Relaxed structures from a DFT study of SiHCl3 adsorbed on a free monolayer of WSe2

They can include metastable forms and reference structures, such as a clean host or a free molecule. Learned potentials proposed many of the starting structures, and made any amorphous part.

A slab (Cl3HSe32SiW16), relaxed in r2SCAN+rVV10 with the first atom held:
53
Lattice="13.1999 0 0 -6.5999 11.4314 0 0 0 24" pbc="T T F"
Se 1.65 0.953 5
Se 4.951 0.954 4.998
Se 8.251 0.954 4.998
Se 11.551 0.954 4.999
Se 0.001 3.811 5
Se 3.3 3.812 4.999
Se 6.601 3.812 4.999
Se 9.901 3.812 4.999
Se -1.649 6.669 4.999
Se 1.651 6.669 4.999
Se 4.951 6.669 4.999
Se 8.251 6.67 4.999
Se -3.299 9.527 4.999
Se 0.001 9.527 4.998
Se 3.301 9.527 4.999
Se 6.601 9.527 5
W 0.001 1.906 6.665
W 3.3 1.906 6.663
W 6.601 1.907 6.663
W 9.901 1.907 6.662
W -1.649 4.764 6.664
W 1.651 4.764 6.664
W 4.95 4.764 6.663
W 8.251 4.764 6.663
W -3.299 7.622 6.664
W 0.001 7.622 6.662
W 3.301 7.622 6.663
W 6.601 7.622 6.664
W -4.949 10.48 6.664
W -1.649 10.48 6.664
W 1.651 10.48 6.663
W 4.951 10.48 6.664
Se 1.652 0.953 8.329
Se 4.95 0.955 8.326
Se 8.252 0.954 8.326
Se 11.55 0.954 8.329
Se 0.001 3.812 8.329
Se 3.301 3.811 8.329
Se 6.601 3.812 8.328
Se 9.9 3.811 8.329
Se -1.649 6.67 8.329
Se 1.65 6.67 8.329
Se 4.95 6.669 8.328
Se 8.251 6.669 8.328
Se -3.299 9.527 8.328
Se 0.001 9.526 8.326
Se 3.301 9.527 8.328
Se 6.601 9.527 8.329
Cl 6.626 1.935 11.669
Cl -1.656 10.505 11.674
Cl 1.666 10.48 11.668
Si 6.613 0.019 12.342
H 6.616 0.02 13.808

A slab (Cl3HSe32SiW16), relaxed in r2SCAN+rVV10 with the first atom held:
53
Lattice="13.1999 0 0 -6.5999 11.4314 0 0 0 24" pbc="T T F"
Se 1.65 0.953 5
Se 4.951 0.953 4.999
Se 8.251 0.953 5
Se 11.551 0.953 5
Se 0.001 3.811 5.002
Se 3.3 3.811 5
Se 6.601 3.811 4.999
Se 9.901 3.811 5
Se -1.649 6.668 5
Se 1.651 6.668 5
Se 4.951 6.669 5
Se 8.251 6.669 5
Se -3.299 9.527 4.999
Se 0.001 9.527 4.999
Se 3.301 9.527 4.999
Se 6.601 9.526 5
W 0.001 1.905 6.666
W 3.301 1.905 6.663
W 6.601 1.906 6.664
W 9.901 1.906 6.664
W -1.65 4.764 6.666
W 1.652 4.764 6.665
W 4.951 4.763 6.664
W 8.251 4.763 6.664
W -3.299 7.621 6.664
W 0.001 7.621 6.663
W 3.301 7.621 6.664
W 6.601 7.621 6.665
W -4.949 10.479 6.664
W -1.649 10.479 6.664
W 1.651 10.479 6.664
W 4.951 10.479 6.664
Se 1.652 0.952 8.329
Se 4.951 0.953 8.328
Se 8.251 0.953 8.328
Se 11.549 0.952 8.329
Se 0.001 3.811 8.327
Se 3.302 3.81 8.329
Se 6.601 3.811 8.329
Se 9.9 3.81 8.329
Se -1.649 6.67 8.329
Se 1.651 6.67 8.329
Se 4.95 6.668 8.329
Se 8.252 6.668 8.329
Se -3.299 9.526 8.329
Se 0.001 9.526 8.328
Se 3.301 9.526 8.329
Se 6.601 9.527 8.329
Cl -0.001 1.901 11.698
Cl -1.638 4.791 11.696
Cl 1.683 4.763 11.693
Si 0.015 3.819 12.366
H 0.016 3.821 13.832

A slab (Cl3HSe32SiW16), relaxed in r2SCAN+rVV10 with the first atom held:
53
Lattice="13.1999 0 0 -6.5999 11.4314 0 0 0 24" pbc="T T F"
Se 1.65 0.953 5
Se 4.949 0.953 5.001
Se 8.249 0.954 5
Se 11.549 0.954 4.999
Se -0.001 3.811 4.999
Se 3.299 3.811 4.999
Se 6.599 3.811 4.999
Se 9.899 3.811 5
Se -1.651 6.67 5.001
Se 1.649 6.67 5
Se 4.95 6.67 4.999
Se 8.25 6.67 5.001
Se -3.3 9.527 5.002
Se -0.001 9.527 5.001
Se 3.299 9.527 4.999
Se 6.6 9.527 5.001
W 0 1.906 6.664
W 3.299 1.906 6.665
W 6.599 1.907 6.664
W 9.899 1.906 6.665
W -1.65 4.764 6.664
W 1.65 4.764 6.663
W 4.949 4.764 6.663
W 8.249 4.764 6.664
W -3.301 7.622 6.667
W -0.001 7.622 6.666
W 3.299 7.622 6.663
W 6.599 7.622 6.665
W -4.951 10.48 6.666
W -1.65 10.48 6.667
W 1.65 10.479 6.664
W 4.949 10.479 6.664
Se 1.649 0.955 8.33
Se 4.95 0.955 8.331
Se 8.248 0.953 8.327
Se 11.551 0.953 8.327
Se 0.001 3.812 8.328
Se 3.299 3.812 8.329
Se 6.598 3.812 8.328
Se 9.899 3.813 8.327
Se -1.65 6.668 8.331
Se 1.65 6.669 8.329
Se 4.949 6.669 8.329
Se 8.249 6.668 8.331
Se -3.301 9.527 8.331
Se 0.001 9.527 8.331
Se 3.299 9.526 8.328
Se 6.598 9.527 8.33
Cl -1.647 2.851 11.71
Cl 8.232 2.868 11.712
Cl 3.277 11.416 11.714
Si 9.887 1.902 12.384
H 9.888 1.904 13.85

A slab (Cl3HSe32SiW16), relaxed in r2SCAN+rVV10 with the first atom held:
53
Lattice="13.1999 0 0 -6.5999 11.4314 0 0 0 24" pbc="T T F"
Se 1.65 0.953 5
Se 4.949 0.954 5.001
Se 8.249 0.953 5
Se 11.549 0.952 5
Se -0.001 3.812 4.998
Se 3.3 3.811 5
Se 6.599 3.811 5
Se 9.899 3.811 4.998
Se -1.651 6.669 4.998
Se 1.651 6.67 5
Se 4.949 6.669 5.002
Se 8.248 6.67 5
Se -3.301 9.528 5
Se 0 9.528 5
Se 3.299 9.527 5.002
Se 6.599 9.527 5.002
W -0.001 1.907 6.663
W 3.299 1.907 6.665
W 6.6 1.907 6.665
W 9.9 1.906 6.663
W -1.651 4.764 6.663
W 1.649 4.764 6.663
W 4.949 4.763 6.666
W 8.25 4.764 6.663
W -3.3 7.622 6.663
W -0.001 7.621 6.663
W 3.299 7.622 6.666
W 6.6 7.622 6.666
W -4.95 10.48 6.666
W -1.651 10.479 6.665
W 1.649 10.48 6.666
W 4.949 10.48 6.666
Se 1.647 0.956 8.329
Se 4.949 0.954 8.326
Se 8.251 0.955 8.329
Se 11.549 0.955 8.329
Se -0.001 3.812 8.328
Se 3.297 3.812 8.329
Se 6.602 3.812 8.329
Se 9.9 3.812 8.328
Se -1.65 6.669 8.328
Se 1.648 6.669 8.329
Se 4.949 6.668 8.331
Se 8.251 6.669 8.329
Se -3.3 9.525 8.33
Se -0.001 9.524 8.329
Se 3.299 9.528 8.331
Se 6.6 9.528 8.331
Cl 3.25 0.037 11.71
Cl 4.968 2.877 11.71
Cl -0.03 11.399 11.702
Si 4.931 0.959 12.378
H 4.935 0.957 13.844
